Computed values

[r2SCAN+rVV10] amorphous SiO2 with 4.1 OH per nm², carrying the product of O-H* + Mo(PhEt)2 → O-Mo(PhEt)(PhEt·H)*, H2 adsorbed, 1.45 nm² cell (remark: one patch of a glass that a learned potential made; the precursor's own reaction is doubtful; the slab has a lower form): change in the cell's dipole moment on adsorption (positive if its positive end points outward) = -0.01 e Å, vibrational zero-point term in the adsorption energy = 0.06 eV, entropy of adsorption in the harmonic approximation at 250 °C and 1 bar = -73 J/(mol K)